DFT results

compound  space group  theory  mean atomic volume [A^3/atom]
BaZr6O13  P-1, triclinic  r2SCANh  13.9